DFT results

Ba5P2O2 (Ima2, #46), conduction electrons
functional: HSE06 with spin–orbit coupling
highest power factor normalised by the relaxation time at room temperature: 4.3 ×10¹⁰ W/(m K² s)
highest power factor normalised by the relaxation time at 600 K: 12 ×10¹⁰ W/(m K² s)
highest power factor normalised by the relaxation time at 900 K: 19 ×10¹⁰ W/(m K² s)

ScGa(BO3)2 (R-3, #148), holes
functional: HSE06 with spin–orbit coupling
highest power factor normalised by the relaxation time at room temperature: 32 ×10¹⁰ W/(m K² s)
highest power factor normalised by the relaxation time at 600 K: 56 ×10¹⁰ W/(m K² s)
highest power factor normalised by the relaxation time at 900 K: 62 ×10¹⁰ W/(m K² s)

CuGaSeS (Cc, #9), holes
functional: r2SCAN with spin–orbit coupling
remark: The undoped crystal's own electrons and holes change the coefficient by 10 μV/K or more up to 10¹⁸ per cm³ at 900 K, and the second set's often at heavier doping and lower temperature too. Those values hang on the gap, and on giving electrons and holes the same relaxation time. r2SCAN usually makes a gap too narrow. HSE06 gives these bands a gap of 1.72 eV
maximum S²σ/τ at room temperature for abs(S) ≥ 100 μV/K: 8.9 ×10¹⁰ W/(m K² s)

Ba6HfO8 (Fm-3m, #225), conduction electrons
functional: r2SCAN with spin–orbit coupling
maximum S²σ/τ at room temperature for abs(S) ≥ 100 μV/K: 3.2 ×10¹⁰ W/(m K² s)
maximum S²σ/τ at 600 K for abs(S) ≥ 100 μV/K: 14 ×10¹⁰ W/(m K² s)

YSc(BO3)2 (R-3), electrons
functional: HSE06 with spin–orbit coupling
highest power factor normalised by the relaxation time at room temperature: 14 ×10¹⁰ W/(m K² s)
highest power factor normalised by the relaxation time at 600 K: 30 ×10¹⁰ W/(m K² s)
highest power factor normalised by the relaxation time at 900 K: 37 ×10¹⁰ W/(m K² s)

Mg3Al2N4 (C2/c, #15), conduction electrons
functional: HSE06 with spin–orbit coupling
highest power factor normalised by the relaxation time at room temperature: 2.2 ×10¹⁰ W/(m K² s)
highest power factor normalised by the relaxation time at 600 K: 6.1 ×10¹⁰ W/(m K² s)
highest power factor normalised by the relaxation time at 900 K: 11 ×10¹⁰ W/(m K² s)

Ba2TiOF6 (Cc, #9), conduction electrons
functional: r2SCAN with spin–orbit coupling
remark: The electrons are so heavy that they may hop rather than move in bands, which the calculation assumes
highest power factor normalised by the relaxation time at room temperature: 4.6 ×10¹⁰ W/(m K² s)
highest power factor normalised by the relaxation time at 600 K: 12 ×10¹⁰ W/(m K² s)
highest power factor normalised by the relaxation time at 900 K: 19 ×10¹⁰ W/(m K² s)

BaAs2 (Pc, #7), conduction electrons
functional: r2SCAN with spin–orbit coupling
remark: The undoped crystal's own electrons and holes change the coefficient by 10 μV/K or more up to 10¹⁸ per cm³ at 600 K and up to 10¹⁹ at 900 K, and the second set's often at heavier doping and lower temperature too. Those values hang on the gap, and on giving electrons and holes the same relaxation time. r2SCAN usually makes a gap too narrow. HSE06 gives these bands a gap of 0.82 eV
highest power factor normalised by the relaxation time at room temperature: 5.8 ×10¹⁰ W/(m K² s)
highest power factor normalised by the relaxation time at 600 K: 15 ×10¹⁰ W/(m K² s)
highest power factor normalised by the relaxation time at 900 K: 22 ×10¹⁰ W/(m K² s)

Zn2NF (zinc nitride fluoride) (Pna2_1, #33), holes
functional: r2SCAN with spin–orbit coupling
highest power factor normalised by the relaxation time at room temperature: 15 ×10¹⁰ W/(m K² s)
highest power factor normalised by the relaxation time at 600 K: 30 ×10¹⁰ W/(m K² s)
highest power factor normalised by the relaxation time at 900 K: 38 ×10¹⁰ W/(m K² s)

LiInSiO4 olivine, holes
functional: HSE06 with spin–orbit coupling
highest power factor normalised by the relaxation time at room temperature: 22 ×10¹⁰ W/(m K² s)
highest power factor normalised by the relaxation time at 600 K: 30 ×10¹⁰ W/(m K² s)
highest power factor normalised by the relaxation time at 900 K: 31 ×10¹⁰ W/(m K² s)

AsO2 (Pnma), electrons
functional: HSE06 with spin–orbit coupling
highest power factor normalised by the relaxation time at room temperature: 11 ×10¹⁰ W/(m K² s)
highest power factor normalised by the relaxation time at 600 K: 25 ×10¹⁰ W/(m K² s)
highest power factor normalised by the relaxation time at 900 K: 38 ×10¹⁰ W/(m K² s)

AgCuAl2S4 (I-42m), electrons
functional: r2SCAN with spin–orbit coupling
maximum S²σ/τ at 900 K for abs(S) ≥ 100 μV/K: 10 ×10¹⁰ W/(m K² s)

SrTiF6 (strontium hexafluorotitanate) (Fm-3m, #225), holes
functional: r2SCAN with spin–orbit coupling
remark: The holes are so heavy that they may hop rather than move in bands, which the calculation assumes
highest power factor normalised by the relaxation time at room temperature: 21 ×10¹⁰ W/(m K² s)
highest power factor normalised by the relaxation time at 600 K: 21 ×10¹⁰ W/(m K² s)
highest power factor normalised by the relaxation time at 900 K: 18 ×10¹⁰ W/(m K² s)

MgCrO4 (magnesium chromate) (Cmcm, #63), holes
functional: HSE06 with spin–orbit coupling
maximum S²σ/τ at room temperature for abs(S) ≥ 100 μV/K: 11 ×10¹⁰ W/(m K² s)

Sb3AsS6 (Pmc2_1, #26), conduction electrons
functional: r2SCAN with spin–orbit coupling
remark: The undoped crystal's own electrons and holes change the coefficient by 10 μV/K or more up to 10¹⁸ per cm³ at 900 K, and the second set's often at heavier doping and lower temperature too. Those values hang on the gap, and on giving electrons and holes the same relaxation time. r2SCAN usually makes a gap too narrow. HSE06 gives these bands a gap of 1.42 eV
highest power factor normalised by the relaxation time at room temperature: 4.7 ×10¹⁰ W/(m K² s)
highest power factor normalised by the relaxation time at 600 K: 11 ×10¹⁰ W/(m K² s)
highest power factor normalised by the relaxation time at 900 K: 19 ×10¹⁰ W/(m K² s)

Li2Sb (P-62c), electrons
functional: r2SCAN with spin–orbit coupling
remark: The undoped crystal's own electrons and holes change the coefficient by 10 μV/K or more up to 10²¹ per cm³ at 300 K, up to 10²⁰ at 600 K and up to 10²⁰ at 900 K, and the second set's often at heavier doping and lower temperature too. Those values, of which some even have their sign reversed, hang on the overlap, and on giving electrons and holes the same relaxation time. r2SCAN can close a real gap. HSE06 gives these bands no gap
highest power factor normalised by the relaxation time at room temperature: 3.8 ×10¹⁰ W/(m K² s)
highest power factor normalised by the relaxation time at 600 K: 13 ×10¹⁰ W/(m K² s)
highest power factor normalised by the relaxation time at 900 K: 30 ×10¹⁰ W/(m K² s)

roquesite (copper indium sulfide), holes
functional: r2SCAN with spin–orbit coupling
remark: The undoped crystal's own electrons and holes change the coefficient by 10 μV/K or more up to 10¹⁹ per cm³ at 600 K and up to 10²⁰ at 900 K, and the second set's often at heavier doping and lower temperature too. Those values, of which some even have their sign reversed, hang on the gap, and on giving electrons and holes the same relaxation time. r2SCAN usually makes a gap too narrow. HSE06 gives these bands a gap of 1.19 eV
highest power factor normalised by the relaxation time at room temperature: 17 ×10¹⁰ W/(m K² s)
highest power factor normalised by the relaxation time at 600 K: 44 ×10¹⁰ W/(m K² s)
highest power factor normalised by the relaxation time at 900 K: 66 ×10¹⁰ W/(m K² s)

SrYCuSe3 (Cmcm), holes
functional: r2SCAN with spin–orbit coupling
maximum S²σ/τ at room temperature for abs(S) ≥ 100 μV/K: 6.1 ×10¹⁰ W/(m K² s)

La2AgCuO2S2 (P-4m2), holes
functional: r2SCAN with spin–orbit coupling
highest power factor normalised by the relaxation time at room temperature: 10 ×10¹⁰ W/(m K² s)
highest power factor normalised by the relaxation time at 600 K: 21 ×10¹⁰ W/(m K² s)
highest power factor normalised by the relaxation time at 900 K: 29 ×10¹⁰ W/(m K² s)

SrAs (P-62m, #189), conduction electrons
functional: r2SCAN with spin–orbit coupling
remark: The undoped crystal's own electrons and holes change the coefficient by 10 μV/K or more up to 10¹⁹ per cm³ at 600 K and up to 10¹⁹ at 900 K, and the second set's often at heavier doping and lower temperature too. Those values hang on the gap, and on giving electrons and holes the same relaxation time. r2SCAN usually makes a gap too narrow. HSE06 gives these bands a gap of 0.55 eV
highest power factor normalised by the relaxation time at room temperature: 11 ×10¹⁰ W/(m K² s)
highest power factor normalised by the relaxation time at 600 K: 37 ×10¹⁰ W/(m K² s)
highest power factor normalised by the relaxation time at 900 K: 70 ×10¹⁰ W/(m K² s)

KSbP2S6 (P2_1, #4), holes
functional: r2SCAN with spin–orbit coupling
highest power factor normalised by the relaxation time at room temperature: 5.1 ×10¹⁰ W/(m K² s)
highest power factor normalised by the relaxation time at 600 K: 10 ×10¹⁰ W/(m K² s)
highest power factor normalised by the relaxation time at 900 K: 12 ×10¹⁰ W/(m K² s)

HgCdSe2 (Pmn2_1, #31), conduction electrons
functional: HSE06 with spin–orbit coupling
highest power factor normalised by the relaxation time at room temperature: 0.91 ×10¹⁰ W/(m K² s)
highest power factor normalised by the relaxation time at 600 K: 2.6 ×10¹⁰ W/(m K² s)
highest power factor normalised by the relaxation time at 900 K: 4.7 ×10¹⁰ W/(m K² s)

Sc2S3 (scandium(III) sulfide) (C2/c, #15), conduction electrons
functional: HSE06 with spin–orbit coupling
highest power factor normalised by the relaxation time at room temperature: 13 ×10¹⁰ W/(m K² s)
highest power factor normalised by the relaxation time at 600 K: 33 ×10¹⁰ W/(m K² s)
highest power factor normalised by the relaxation time at 900 K: 53 ×10¹⁰ W/(m K² s)

Cu2InAlSe4 (I-4, #82), conduction electrons
functional: r2SCAN with spin–orbit coupling
remark: The undoped crystal's own electrons and holes change the coefficient by 10 μV/K or more up to 10¹⁸ per cm³ at 900 K, and the second set's often at heavier doping and lower temperature too. Those values hang on the gap, and on giving electrons and holes the same relaxation time. r2SCAN usually makes a gap too narrow. HSE06 gives these bands a gap of 1.42 eV
maximum S²σ/τ at 900 K for abs(S) ≥ 100 μV/K: 6.2 ×10¹⁰ W/(m K² s)